[HSE06] ZrS [P4/nmm], Ag substituting for Zr, 1 in 16 (remark: doubtful: it includes the strain energy of another functional's geometry): substitutional energy = 2.18 eV
[rev-vdW-DF2] Ag2In intermetallic [Pnma], (1 0 0)-oriented surface, slab thickness = 11.9 Å (remark: doubtful): density of electronic states g(E) within roughly 0.2 eV on either side of the Fermi level = 0.362 states/eV per atom
[MS-B86bl] hafnium platinum phosphide Hf6PtP2 [P-62m], (10-10)-oriented surface, slab thickness = 6.3 Å (remark: doubtful: it includes the strain energy of another functional's geometry): specific surface energy = 1.74 J/m²
[vdW-DF2] niobium palladium arsenide Nb5Pd4As4 [I4/m]: density of electronic states g(E) within roughly 0.4 eV on either side of the Fermi level = 0.515 states/eV per atom
[HSE06] La2Sc2Bi2P [I4/mmm], (100) surface, 9.7 Å film: workfunction = 3.16 eV
[r2SCAN] NbW2MoCo8 intermetallic [P-4m2], W-site Bi, 1 of 4 replaced: unit cell dimension a = 4.772 Å, c-axis length = 6.750 Å, ⟨d⟩ from the doped site to its 16 NNs = 2.887 Å, relative change in volume per atom = 2.469 %
[r2SCAN] Co3Pt3Ni intermetallic [R3m], (11-20)-oriented surface, slab thickness = 6.6 Å: magnetization M = 1.18 μB/atom
[HSE12s] Ta5Cu4Ge4 [I4/m], (101) surface, 6.9 Å film: theoretical bandgap energy = 0.00 eV
[HSE06] CdHgZn2Se4 [P1], In substituting for Zn (site 2 of 2), 1 in 8 (remark: doubtful: it includes the strain energy of another functional's geometry): substitutional energy = 1.24 eV
[PBEsol] SrW2O6 [C2/m] (remark: doubtful): theoretical largest energy gap near the Fermi level = 1.713 eV
[r2SCAN+SOC] YTi2Rh2 [I4/mmm] (remark: doubtful: it includes the strain energy of another functional's geometry): ΔE_f = -0.72 eV per atom
[PET-OMat-S (machine-learned potential)] Hf4C2AsTe [P-6m2], Hf-site Zr (site 1 of 2), 1 of 16 replaced: substitutional energy = -0.14 eV
[PBEsol] TaNi6Cu5 intermetallic [P2/m]: softest optical mode frequency at q = 0 (negative if unstable) = 81.22 1/cm
[HSE06] platinum palladium selenide Pt3PdSe8, neutral Pt antisite on the Pd site in a sheet, 48 atoms/cell: thickness between the outermost atoms = 2.613 Å, average outward displacement of the defect's nearest neighbors = 0.000 Å, maximum host-atom displacement Δr_max = 0.002 Å
[TM] Ti3Pt5 intermetallic [P4/mmm], neutral Pt vacancy (next to 2 Pt and 8 Ti), 32 atoms/cell: density of electronic states g(E) within roughly 0.4 eV on either side of the Fermi level = 0.560 states/eV per atom
[rVV10] Fe3GeTe2 [P63/mmc], neutral Fe vacancy (11-fold site), 36-atom cell, chemical potentials of the pure elements: E_f = 0.23 eV